* O on 2 ML Pt/Pd(111): r²SCAN (VASP, free layers: 2, k points: 18, layers: 4) adsorption energy of oxygen at a coverage of 1/4 ML -1.13 eV